Computed values

Compound; Case; Functional; Remark; Result
(110) surface of germanium with every outermost atom terminated by a single hydrogen atom; "etch step (*Ge)(*GeH)GeCl2 + HCl(g) → (*Ge)GeCl3 + *GeH2 (HCl breaking the Ge-Ge chain bond; once the site has reacted with 1 HCl), computational cell spanning 1.36 nm² in the surface plane"; RPBE//r²SCAN+rVV10; not checked against measurements; "pre-reaction adsorption energy (negative = favorable) -0.01 eV; energy change on forming the product from the separated reactants at the most favourable site identified 1.16 eV"
hydroxylated rutile SnO2(110) (4.7 terminal OH nm⁻², 4.7 bridging OH nm⁻²); reaction O-H* + Sn(tBu)(NMe2)3 → O-Sn(tBu)(NMe2)2* + HNMe2 (first ligand exchange), cell cross-section 1.29 nm² parallel to the surface; HSE06-D3(BJ)//r²SCAN+rVV10; "not checked against measurements; sensitive to the slab's thickness"; "adsorption energy prior to reaction, negative for binding -1.09 eV; overall reaction energy, from separated reactants to separated products -1.00 eV; overall reaction energy at the best site found, separated reactants to separated products -1.34 eV; E(adsorbed products) − E(separated reactants), before desorption -1.74 eV; desorption energy of the gaseous product 0.74 eV"
bare GaAs(110) slab; "etch step *GaCl + HCl(g) → *GaCl-Cl + H (on 1 As), where Cl is shared with Ga (HCl splitting its H-Cl bond; once the site has reacted with 1 HCl), computational cell spanning 1.35 nm² in the surface plane"; r²SCAN+rVV10; not checked against measurements; "pre-reaction adsorption energy (negative = favorable) -0.76 eV; ΔE (separated reactants → product) -0.34 eV"
(100)-oriented Si0.5Ge0.5 with a 2×1 surface whose dimer atoms each carry one H; etch step (*Ge)2(*SiH)Ge• + CH3F(g) → (*Ge)2(*SiH)GeF + CH3(g) (the dangling bond taking F from CH3F), computational cell spanning 1.22 nm² in the surface plane; HSE06-D3(BJ)//r²SCAN+rVV10 with a CCSD(T) cluster correction; "not checked against measurements; one random arrangement of the alloy"; "pre-reaction adsorption energy (negative = favorable) -0.20 eV; energy of the separated products relative to the separated reactants 0.02 eV; reaction energy ΔEr (free reactants to adsorbed products, desorption excluded) -0.12 eV; desorption energy of the gas-phase product 0.14 eV"
amorphous SiO2 with 4.1 F per nm²; ligand transfer F* + HBr → Br* + HF, which hands Br to a top Si atom (originally bonded to 3 O and 1 F), 1.45 nm² cell; r²SCAN+rVV10; "not checked against measurements; one patch of a glass that a learned potential made; the surface is metastable, as it has a lower form"; "pre-reaction adsorption energy, negative for a bound state -0.34 eV; net reaction energy including product desorption, relative to the separated reactants 0.66 eV; energy of the adsorbed products relative to the separated reactants, before desorption 0.44 eV; product desorption energy 0.22 eV"
GaF3(01-12) at its fivefold site; ligand transfer F* + Ga(NMe2)3 → NMe2* + GaF(NMe2)2, which hands NMe2 to a top Ga atom (originally bonded to 5 F), 2.01 nm² cell; RPBE//r²SCAN+rVV10; not checked against measurements; "pre-reaction adsorption energy, negative for a bound state -0.32 eV; energy of the adsorbed products relative to the separated reactants, before desorption -0.13 eV"
(110) facet of MgF2; "ligand transfer F* + AlCl(CH3)2 → CH3* + AlFCl(CH3), which hands CH3 to a top Mg atom (originally bonded to 5 F; already with 1 CH3 in place of as many F), simulation cell with a 1.58 nm² cross-section parallel to the surface"; RPBE//r²SCAN+rVV10; not checked against measurements; pre-reaction adsorption energy, negative for a bound state -0.85 eV
clean InAs(001)-β2(2×4); "reaction Al(CH3)3(g) → Al(CH3)2* + CH3* (dissociative adsorption; Al(CH3)2 goes to the As atom and CH3 to the In atom) at a threefold atom at the trench's edge and the dimer atom that it bears (bare In and bare As), 2.96 nm² cell"; RPBE//r²SCAN+rVV10; not checked against measurements; "adsorption energy prior to reaction, negative for binding 0.02 eV; reaction energy ΔE, separated reactants → product -0.02 eV"
AlN (10-10) surface, otherwise clean; "reaction GaCl3(g) + NH2* → NH(GaCl2)* + HCl(g) (exchange with a surface group; the two bonds swap partners) at a surface Al atom, with an H-terminated N neighbour, 1.23 nm² supercell"; r²SCAN+rVV10; "not checked against measurements; the reference surface relaxed to a lower form; the surface rearranged as it relaxed"; "adsorption energy prior to reaction, negative for binding -3.83 eV; overall reaction energy, from separated reactants to separated products -1.22 eV"
bare (001) surface of monoclinic HfO2; "etch step *HfF + HF(g) → *HfF-F + H (on 1 O), where F is shared with Hf (HF splitting its H-F bond; once the site has reacted with 1 HF), simulation cell with a 1.06 nm² cross-section parallel to the surface"; r²SCAN+rVV10; "not checked against measurements; the surface is metastable, as it has a lower form"; "pre-reaction adsorption energy, negative for a bound state -0.36 eV; ΔE_rxn (separated reactants → product) -2.65 eV"
H-covered Si(110) surface, apart from the reacting sites; "reaction C2H2(g) → C2H2* (addition to dangling bonds; one C atom bonds to each site) at two top atoms that face each other across a trough (bare Si and bare Si), cell cross-section 1.25 nm² parallel to the surface"; HSE06-D3(BJ)//r²SCAN+rVV10; not checked against measurements; "adsorption energy prior to reaction, negative for binding -0.21 eV; reaction energy ΔE, separated reactants → product -3.10 eV"
bare Rh(111); reaction Pt(MeCp)Me3 → Pt(MeCp)Me2* + Me* (dissociative adsorption), 0.99 nm² cell; rev-vdW-DF2//r²SCAN+rVV10; "not checked against measurements; its electronic state is in doubt; r2SCAN+rVV10's magnetism here may be an artefact"; "adsorption energy prior to reaction, negative for binding -0.89 eV; reaction energy ΔE, separated reactants → product -0.49 eV"
amorphous Si3N4 with 4.3 F and 4.3 NH per nm²; etch step (*N)2(*NH)SiF + H2O(g) → (*N)2SiF(OH)···*NH2 (H2O adding across the Si-N back bond (to *NH)), at the Si that starts bonded to F at 1.59, N at 1.69, N at 1.80 and N at 1.84 Å, 1.16 nm² cell; HSE06-D3(BJ)//r²SCAN+rVV10; "not checked against measurements; one patch of a glass that a learned potential made; one site of one small amorphous model; the surface is metastable, as it has a lower form"; pre-reaction adsorption energy (negative = favorable) -0.61 eV
5-coordinate surface site on α-AlF3(01-12); ligand transfer F* + AlCl(CH3)2 → Cl* + AlF(CH3)2, which hands Cl to a top Al atom (originally bonded to 5 F), simulation cell with a 1.92 nm² cross-section parallel to the surface; HSE06-D3(BJ)//r²SCAN+rVV10; not checked against measurements; pre-reaction adsorption energy, negative for a bound state -2.15 eV
bare wz-ZnO(10-10) slab; etch step Cl2(g) → Cl (on 1 O and 1 Zn) + Cl (on 2 Zn), with the surface's Zn-O formed, and Zn-O parted (Cl2 breaking its Cl-Cl bond), computational cell spanning 1.34 nm² in the surface plane; r²SCAN+rVV10; not checked against measurements; "pre-reaction adsorption energy (negative = favorable) -0.86 eV; ΔE (separated reactants → product) -1.42 eV"
H-terminated GaP(001)-(2×2); "reaction Zn(C2H5)2(g) + H* → ZnC2H5* + C2H6(g) (exchange with a surface group; the molecule's C atom bonds to the surface group's H atom, and the rest of the molecule stays on the surface) at a surface P atom, every dimer carrying one H, 1.18 nm² lateral cell"; HSE06-D3(BJ)//r²SCAN+rVV10; not checked against measurements; "adsorption energy prior to reaction (negative values indicate binding) -0.81 eV; energy of the separated products relative to the separated reactants -1.43 eV; energy of reaction with all products still adsorbed, relative to the isolated reactants -1.71 eV; desorption energy of the gas-phase product 0.28 eV"
bare β-Ga2O3(010); reaction H2 → H* + H* (dissociative adsorption), 1.37 nm² cell; ωB97M-V//r²SCAN+rVV10; not checked against measurements; "adsorption energy prior to reaction, negative for binding -0.24 eV; best-site reaction energy, separated reactants to product (best of the sites found) -1.66 eV"
GaN (11-20) surface, otherwise clean; "reaction H2(g) + C2H5* → H* + C2H6(g) (exchange with a surface group; the molecule's H atom bonds to the surface group's C atom, and the rest of the molecule stays on the surface) at a surface Ga atom, with an H-terminated N neighbour, 1.14 nm² supercell"; ωB97M-V//r²SCAN+rVV10; not checked against measurements; "adsorption energy prior to reaction, negative for binding -0.20 eV; overall reaction energy, from separated reactants to separated products 0.32 eV; overall reaction energy at the best site found, separated reactants to separated products -0.28 eV; E(adsorbed products) − E(separated reactants), before desorption -0.14 eV; desorption energy of the gaseous product 0.47 eV"
hydroxylated α-Al2O3(0001) with 15.3 bridging OH per nm²; reaction O-H* + Si3H8 → O-SiH2(SiH3)* + SiH4 (first ligand exchange), calculated in a cell of 1.37 square nanometers; rev-vdW-DF2//r²SCAN+rVV10; not checked against measurements; "adsorption energy prior to reaction (negative values indicate binding) -0.50 eV; energy of the separated products relative to the separated reactants 0.38 eV; reaction energy ΔE at the best site sampled, with reactants and products at infinite separation -1.11 eV; energy of reaction with all products still adsorbed, relative to the isolated reactants 0.08 eV; desorption energy of the gas-phase product 0.30 eV"
monoclinic ZrO2(-111) hydroxylated to 4.5 bridging OH/nm²; reaction O-H* + AlEt3 → O-AlEt2* + C2H6 (first ligand exchange), calculated in a cell of 1.33 square nanometers; rev-vdW-DF2//r²SCAN+rVV10; "not checked against measurements; includes a rearrangement of the surface"; adsorption energy prior to reaction (negative values indicate binding) -1.89 eV
bare zinc-blende ZnS(110); etch step Br2(g) → Br (on 1 S) + Br (on 2 Zn) (Br2 breaking its Br-Br bond), simulation cell with a 1.22 nm² cross-section parallel to the surface; RPBE//r²SCAN+rVV10; not checked against measurements; "pre-reaction adsorption energy, negative for a bound state -0.04 eV; ΔE_rxn (separated reactants → product) 0.36 eV"
InGaZnO4 (amorphous, OH coverage 6.9 nm⁻²); reaction OH* + NH3 → NH2* + H2O (surface group's replacement), calculated in a cell of 1.16 square nanometers; RPBE//r²SCAN+rVV10; "not checked against measurements; one patch of a glass that a learned potential made"; "adsorption energy prior to reaction (negative values indicate binding) -0.42 eV; energy of the separated products relative to the separated reactants 0.27 eV; energy of reaction with all products still adsorbed, relative to the isolated reactants -0.07 eV; desorption energy of the gas-phase product 0.34 eV"
Pt(111), with a quarter layer of O in fcc hollows (2×2); "etch step *Pt + *OH + HBr(g) → *Pt-Br + H2O(g) (HBr turning OH into H2O; once the site has reacted with 1 HBr), 1.07 nm² cell"; r²SCAN+rVV10; "not checked against measurements; its electronic state is in doubt"; "pre-reaction adsorption energy, negative for a bound state -0.61 eV; net reaction energy including product desorption, relative to the separated reactants -1.64 eV; energy of the adsorbed products relative to the separated reactants, before desorption -2.14 eV; product desorption energy 0.50 eV"
bare Ag(111); etch step CHF3(g) → CHF2 (on 1 Ag) + F (on 3 Ag) (CHF3 breaking its C-F bond), 1.15 nm² cell; r²SCAN+rVV10; not checked against measurements; "pre-reaction adsorption energy, negative for a bound state -0.23 eV; ΔE_rxn (separated reactants → product) 0.66 eV"